DFT results

Crystal, Symmetry, System, Functional, Remark, Work function [eV]
monoclinic PdZrMoSe6, "Cm, No. 8", "2D sheet, 1L nanosheet", MS1, doubtful, 5.52
tetragonal Rb2CrCl4(1 0 0) surface, "I4/mmm, No. 139", film 12.4 angstroms in thickness, r2SCAN+rVV10, -, 3.51
tetragonal Pt5Zn(1 0 1) surface, "P4/mmm, No. 123", film 10.7 angstroms in thickness, PBEsol, -, 5.16
CoNiAs, Pnma, "(010) surface, 5.2 Å film", r²SCAN, -, 4.65
tetragonal ScW(1 1 0) surface, "P4/nmm, No. 129", film 9.1 angstroms in thickness, r2SCAN+SOC, -, 3.89
tetragonal SrPtCuAs2(1 0 0) surface, "P4/nmm, No. 129", film 4.3 angstroms in thickness, HSE06, -, 3.66
tetragonal Ta6WMo(1 0 0) surface, "I4/mmm, No. 139", film 11.4 angstroms in thickness, r2SCAN+SOC, -, 4.81
orthorhombic Fe2Pd7(0 0 1) surface, "Fmmm, No. 69", film 11.6 angstroms in thickness, optPBE-vdW, -, 5.02
monoclinic ScHf2Zn9(1 0 0) surface, "C2/m, No. 12", film 12.5 angstroms in thickness, PBEsol, -, 4.14
monoclinic Rh5Cu(0 1 0) surface, "C2/m, No. 12", film 3.8 angstroms in thickness, r²SCAN, -, 5.06
Ca4Au5In, P4/mmm, "(110) surface, 10.1 Å film", MS0, -, 3.03
MgNi2Ga, -, "(110) slab, approximately 8 Å thick", r²SCAN, -, 4.27